Calculated properties

ZnInSnS4 (Imma)
functional: r²SCAN
colour CIELAB (L*): 56
colour CIELAB (a*): -3
colour CIELAB (b*): -7
colour CIELAB (C*): 7

Ti3GaC2 MAX phase
functional: r²SCAN
colour CIELAB (L*): 76
colour CIELAB (a*): 1
colour CIELAB (b*): 1
colour CIELAB (C*): 1

CuMg2GeSe4 (I-42m)
functional: r2SCAN+rVV10
colour CIELAB (L*): 55
colour CIELAB (a*): -1
colour CIELAB (b*): 6
colour CIELAB (C*): 6

CaLa2Pd4Ge3 (P-4m2)
functional: r²SCAN
colour CIELAB (L*): 72
colour CIELAB (a*): 0.00
colour CIELAB (b*): 3
colour CIELAB (C*): 3

La3O2N (Fddd)
functional: r²SCAN
colour CIELAB (L*): 75
colour CIELAB (a*): 17
colour CIELAB (b*): 82
colour CIELAB (C*): 84

Sc3Zr2Zn3 (Immm)
functional: r²SCAN
colour CIELAB (L*): 79
colour CIELAB (a*): -3
colour CIELAB (b*): 3
colour CIELAB (C*): 4

LaRuIn (Pnma)
functional: r²SCAN
colour CIELAB (L*): 80
colour CIELAB (a*): 0.00
colour CIELAB (b*): -1
colour CIELAB (C*): 1

TcPt3 (I4/mmm)
functional: r²SCAN
colour CIELAB (L*): 88
colour CIELAB (a*): 2
colour CIELAB (b*): 3
colour CIELAB (C*): 3

Hf3Ni (Cmcm)
functional: r²SCAN
colour CIELAB (L*): 78
colour CIELAB (a*): 2
colour CIELAB (b*): -1
colour CIELAB (C*): 2

Nb4C2PS (P-6m2)
functional: r²SCAN
colour CIELAB (L*): 75
colour CIELAB (a*): 1
colour CIELAB (b*): 4
colour CIELAB (C*): 4

CuAu2Zn (P4/mmm)
functional: r²SCAN
colour CIELAB (L*): 89
colour CIELAB (a*): 6
colour CIELAB (b*): 21
colour CIELAB (C*): 22

La2ThRe2N6 (I4/mmm)
functional: r²SCAN
colour CIELAB (L*): 61
colour CIELAB (a*): 6
colour CIELAB (b*): -2
colour CIELAB (C*): 6

SrAu2Zn3 (C2/m)
functional: r²SCAN
colour CIELAB (L*): 87
colour CIELAB (a*): 1
colour CIELAB (b*): -1
colour CIELAB (C*): 1

Mg3Zn8Ga (R3m)
functional: r²SCAN
colour CIELAB (L*): 93
colour CIELAB (a*): 0.00
colour CIELAB (b*): -1
colour CIELAB (C*): 1

NbPdAu (Pnma)
functional: r²SCAN
colour CIELAB (L*): 78
colour CIELAB (a*): 3
colour CIELAB (b*): 5
colour CIELAB (C*): 6

AgZnIn3 (P2_1/m)
functional: r²SCAN
colour CIELAB (L*): 94
colour CIELAB (a*): 0.00
colour CIELAB (b*): 0.00
colour CIELAB (C*): 0.00

IrPdZn4 (C2/m)
functional: r²SCAN
colour CIELAB (L*): 79
colour CIELAB (a*): 2
colour CIELAB (b*): 8
colour CIELAB (C*): 8

Ta3Nb3Ru2 (Immm)
functional: r²SCAN
colour CIELAB (L*): 80
colour CIELAB (a*): 1
colour CIELAB (b*): 2
colour CIELAB (C*): 2

MgNiSn3 (Cmmm)
functional: r²SCAN
colour CIELAB (L*): 82
colour CIELAB (a*): -1
colour CIELAB (b*): 3
colour CIELAB (C*): 3

La3Pt2Sn3 (Cmcm)
functional: r²SCAN
colour CIELAB (L*): 75
colour CIELAB (a*): 0.00
colour CIELAB (b*): 3
colour CIELAB (C*): 3

Mg4CuAu3 (R-3m)
functional: r²SCAN
colour CIELAB (L*): 95
colour CIELAB (a*): -1
colour CIELAB (b*): 1
colour CIELAB (C*): 1

CaAlGe (Pnma)
functional: r²SCAN
colour CIELAB (L*): 75
colour CIELAB (a*): 0.00
colour CIELAB (b*): -4
colour CIELAB (C*): 4

ZrBeHg (Cmcm)
functional: r²SCAN
colour CIELAB (L*): 85
colour CIELAB (a*): -3
colour CIELAB (b*): -3
colour CIELAB (C*): 4

La4PNS2 (P2/m)
functional: r²SCAN
colour CIELAB (L*): 46
colour CIELAB (a*): -10
colour CIELAB (b*): -17
colour CIELAB (C*): 20